Calculated properties

| Compound | Case | Theory | Remark | Result |
|---|---|---|---|---|
| the reaction H2* + I* → HI* + H* on Si-terminated TiSi(210) (axes b < c < a) | - | RPBE//rev-vdW-DF2 | not checked against measurements | energy of reaction with all species adsorbed separately 0.95 eV |
| amorphous indium gallium zinc oxide with an atomic ratio of In:Ga:Zn = 2:1:1 | O atom (neighbours Zn at 1.96 Å (which has 4 O), Zn at 2.23 Å (5 O), In at 2.24 Å (4 O), In at 2.28 Å (6 O); 2.89 Å from the defect) at an O vacancy holding one H (charge +1; as H on metal; the missing O was bonded to 2 In and 1 Ga; nearest metals In at 2.1 Å, In at 2.4 Å, Zn at 2.6 Å, Ga at 2.7 Å and Zn at 3.1 Å) | r2SCAN | not checked against measurements; a learned potential made the glass; without the cell's charged background, about 0.2 eV higher per unit of positive charge; with the core hole its sign may differ | initial-state oxygen 1s core-electron binding energy minus its mean value in the film without defects 0.45 eV; initial-state O 1s core-level binding energy shift relative to the same atom in the defect-free structure 0.23 eV |